Simulation summary

## La4CuAu2As8 [Cm]
r²SCAN results
net magnetic moment: 0.00 μB/atom

## V7CsO16 [P-4]
r²SCAN results
remark: the magnetic order is undecided
net magnetic moment: 0.11 μB/atom

## LuAl3S6 [R3m]
HSE06+D3 results
net magnetic moment: 0.00 μB/atom

## Au3Cu3Cs2S4 [Cm]
r2SCAN+rVV10 results
net magnetic moment: 0.00 μB/atom

## Hf5Pt2Cu3In3Sn2 [R3m]
r2SCAN+rVV10 results
net magnetic moment: 0.00 μB/atom

## Rh2CuAg3O6 [C2/m]
r²SCAN results
net magnetic moment: 0.00 μB/atom

## FeNi11Al4 [I4/mmm]
r²SCAN results
net magnetic moment: 0.36 μB/atom

## VAu3Te4 [P-43m]
r2SCAN+rVV10 results
net magnetic moment: 0.00 μB/atom

## HfZrAs [I4/mmm]
r²SCAN results
net magnetic moment: 0.00 μB/atom

## inverse spinel Ga2NiO4 [Imma]
r2SCAN+U+rVV10 results
net magnetic moment: 0.00 μB/atom

## RuO4 [C2/c]
optB86b-vdW results
net magnetic moment: 0.00 μB/atom

## CsCuTe [P213]
r2SCAN+rVV10 results
net magnetic moment: 0.00 μB/atom

## Ru3Hf [Cmcm]
r²SCAN results
net magnetic moment: 0.00 μB/atom

## Ga9Ge2SiBiAs5 [C2]
r²SCAN results
net magnetic moment: 0.00 μB/atom

## Bi4CuNiMg2Sm2 [R3m]
HSE06+D3 results
remark: 4f moments left out
net magnetic moment: 0.00 μB/atom

## AlZnLiAs2 [P-4m2]
HSE results
net magnetic moment: 0.00 μB/atom